When ZrCo<sub>4</sub>Ag (space group No. 216) is calculated with r²SCAN, the L* (CIELAB colour) is 80, the redness (a*) is 2, the color parameter b* is 1 and the C* is 2. When Sm<sub>2</sub>Pd<sub>2</sub>Cd (space group No. 127) is calculated with r²SCAN, the L* (CIELAB colour) is 75, the redness (a*) is -1, the color parameter b* is 2 and the C* is 2. We ran r²SCAN on Rh<sub>6</sub>Ga<sub>5</sub>Si (space group No. 71) and found that its L* (CIELAB colour) is 74, its redness (a*) is 0.00, its color parameter b* is 0.00 and its C* is 0.00. When CdBi2 (space group I4122) is calculated with r2SCAN+rVV10, the L* (CIELAB colour) is 84, the redness (a*) is 0.00, the color parameter b* is -2 and the C* is 2. We ran r2SCAN+rVV10 on SrCaAu<sub>2</sub>Bi<sub>2</sub> (space group No. 164) and found that its L* (CIELAB colour) is 81, its redness (a*) is -4, its color parameter b* is 2 and its C* is 5. When SrMg<sub>4</sub>Pd<sub>2</sub> (space group No. 136) is calculated with r²SCAN, the L* (CIELAB colour) is 87, the redness (a*) is -2, the color parameter b* is 7 and the C* is 8. When Pd3AuZn8 (space group C2/m) is calculated with r²SCAN, the L* (CIELAB colour) is 81, the redness (a*) is 2, the color parameter b* is 10 and the C* is 10. We ran r²SCAN on Nb6VAl (space group Cmmm) and found that its L* (CIELAB colour) is 82, its redness (a*) is 1, its color parameter b* is 6 and its C* is 6.